DFT results

## rhombohedral NaRbBr$_{2}$ (space group R-3m)
r2SCAN+SOC results
electron effective mass: 0.36 m₀

## In₂AlGaSe₄ (space group C2, no. 5)
r²SCAN results
electron effective mass: 0.30 m₀

## tetragonal WCaSe$_{2}$O$_{2}$ (space group I4$_{1}$)
optB88-vdW results
electron effective mass: 0.88 m₀

## rhombohedral InRb$_{2}$CsCl$_{6}$ (space group R3)
r²SCAN results
electron effective mass: 0.74 m₀

## monoclinic Pb$_{6}$SeTe$_{5}$ (space group C2/m)
TASK results
remark: doubtful
electron effective mass: 0.17 m₀

## Sr2F2ClBr (space group P4mm)
r²SCAN results
electron effective mass: 0.53 m₀

## trigonal Cd$_{3}$Mg$_{3}$S$_{4}$Te$_{2}$ (space group P3m1)
GGA-PBEsol results
electron effective mass: 0.15 m₀

## ZnAlAsS (space group R3m)
r²SCAN results
electron effective mass: 0.20 m₀

## trigonal Cu$_{3}$RbSSe (space group P3m1)
HSE results
electron effective mass: 0.56 m₀

## rhombohedral In$_{2}$Zn$_{2}$O$_{5}$ (space group R3m)
LDA results
electron effective mass: 0.15 m₀

## LuAs₂O₄Cl (space group No. 123)
GGA-PBEsol results
electron effective mass: 0.25 m₀

## rhombohedral strontium carbonate (SrCO$_{3}$) (space group R3m)
GGA-PBEsol results
electron effective mass: 0.82 m₀

## KTaF6 (space group Fm-3m)
LDA results
remark: doubtful
electron effective mass: 5.64 m₀

## trigonal HfSiC$_{2}$ (space group P3m1)
PBEsol+SOC results
electron effective mass: 0.35 m₀

## trigonal Zn$_{3}$CdBe$_{2}$Te$_{6}$ (space group P3m1)
r2SCAN+D4 results
electron effective mass: 0.15 m₀

## tetragonal Ag$_{2}$Pb$_{2}$SeTeF$_{2}$ (space group P4mm)
LDA results
electron effective mass: 0.54 m₀

## SrHOBr (space group P63mc)
vdW-DF2 results
electron effective mass: 0.35 m₀

## MgZn4S5 (space group I-4)
r2SCAN+D4 results
electron effective mass: 0.21 m₀

## monoclinic CdCu$_{2}$GeS$_{3}$Se (space group Cm)
r²SCAN results
electron effective mass: 0.11 m₀

## rhombohedral Sn$_{4}$PbS$_{5}$ (space group R-3m)
vdW-DF2 results
remark: doubtful: the gap is so narrow that the bands may be inverted
electron effective mass: 0.13 m₀

## rhombohedral NbSc$_{2}$KO$_{6}$ (space group R3)
OFR2 results
remark: doubtful
electron effective mass: 3.21 m₀

## orthorhombic As$_{2}$S$_{2}$Se (space group Pnnm)
mBEEF results
electron effective mass: 0.07 m₀

## trigonal SnSrSO$_{6}$ (space group P312)
r²SCAN results
electron effective mass: 0.44 m₀

## cubic AuBa$_{2}$P (space group Fm-3m)
TASK results
electron effective mass: 0.21 m₀